{"compound": "rhombohedral SnCdK2Br6", "space_group": "R3, No. 146", "method": "HSE06", "calculated smallest direct gap [eV]": 3.040, "harmonic mean of the directional hole effective masses [mₑ]": 0.809}
{"compound": "Hg4ZnSeTe4", "space_group": "I-4m2", "system": "+2% biaxial strain in the (001) plane", "method": "HSE06", "calculated smallest direct gap [eV]": 0.158}
{"compound": "tetragonal rutile SnO2", "method": "WC", "calculated smallest direct gap [eV]": 0.874, "measured": "band gap = 3.6 eV (tetragonal)"}
{"compound": "monoclinic Ti2SnBaO6", "space_group": "Cm, No. 8", "method": "PBEsol", "remark": "doubtful: it relaxed to a cell whose proportions differ from the given one's by over 8%", "calculated smallest direct gap [eV]": 1.908}
{"compound": "rhombohedral AlLaP2O6", "space_group": "R-3m, No. 166", "method": "HSE06", "calculated smallest direct gap [eV]": 4.412}
{"compound": "orthorhombic SiS", "space_group": "Imma, No. 74", "method": "LDA", "remark": "doubtful: the gap is so narrow that the bands may be crossed or inverted", "calculated smallest direct gap [eV]": 0.048}
{"compound": "GaAl3P3As", "space_group": "Pm", "method": "DD-r²SCANH", "calculated smallest direct gap [eV]": 2.329}
{"compound": "monoclinic Zn3BeHg2Mg2S8", "space_group": "Pm, No. 6", "method": "HSE06", "calculated smallest direct gap [eV]": 2.070, "median photon energy hν for optical transitions [eV]": 7.273}
{"compound": "orthorhombic NbSc2SbO8", "space_group": "Cmmm, No. 65", "system": "on the lattice of Sc2BiSbO8", "method": "DD-r²SCANH", "calculated smallest direct gap [eV]": 3.368}
{"compound": "Ag3Zn6Ga2BO12", "space_group": "I222", "system": "+2.25% biaxial strain in the (010) plane, other dimensions held", "method": "HSE06", "calculated smallest direct gap [eV]": 1.598}
{"compound": "Ga4P3Sb", "space_group": "I-42m", "method": "LDA", "calculated smallest direct gap [eV]": 0.861}
{"compound": "orthorhombic TlCs2As", "space_group": "Amm2, No. 38", "method": "CAM-B3LYP", "calculated smallest direct gap [eV]": 2.885}
{"compound": "orthorhombic SnCa2O4", "space_group": "Fddd, No. 70", "system": "on the lattice of Sr2SnO4", "method": "r²SCAN+D3(BJ)", "calculated smallest direct gap [eV]": 2.781, "measured": "unstrained SnCa2O4 (Pbam): band gap = 5.05 eV"}
{"compound": "PbZn3Se3Te", "space_group": "Pmm2", "method": "HSE06", "calculated smallest direct gap [eV]": 2.488}
{"compound": "monoclinic C10Br8N2", "space_group": "P21/c, No. 14", "system": "at 3 GPa", "method": "r²SCAN+D3(BJ)-ATM", "calculated smallest direct gap [eV]": 2.453}
{"compound": "rhombohedral SnCdPb2Te4", "space_group": "R3m, No. 160", "method": "mTASK", "calculated smallest direct gap [eV]": 1.272}